According to r2SCAN, Au₆PtPd₂ [C2/m] has a N(EF) of 0.32 per eV per atom.